C at the Σ5 symmetric tilt GB in bcc Mo with boundary plane (310) and tilt axis [001], number of solute atoms per unit GB area = 1.27 nm⁻²; DFT (r2SCAN) (remark: this method missed its lab check); minimum segregation energy over all sites, relative to the most stable bulk Mo site (negative if bound): -2.31 eV